trigonal ordered In0.5Al0.5N (P3m1, trigonal), +0.5% (0001) biaxial strain / DFT-PBEsol (remark: without LO-TO splitting) / highest phonon wavenumber at q = 0 (without LO–TO splitting) 702 cm⁻¹